{"compound": "Ba3SnSi3Se", "space_group": "Pnma", "system": "(210) surface", "method": "r²SCAN+rVV10", "surface energy σ [J/m²]": 0.6}
{"compound": "triclinic Sr16Bi7PdPtSc7O48", "space_group": "P-1, #2", "system": "(1-10)-oriented surface", "method": "r²SCAN", "surface energy σ [J/m²]": 1.1}
{"compound": "NaPd3Ge2", "space_group": "Imma", "system": "(010) surface", "method": "r²SCAN", "surface energy σ [J/m²]": 1.0}
{"compound": "LiAl2TaW2N6", "space_group": "Cmc21", "system": "(310) surface", "method": "r²SCAN", "remark": "perhaps lowered by a distortion", "surface energy σ [J/m²]": 2.4}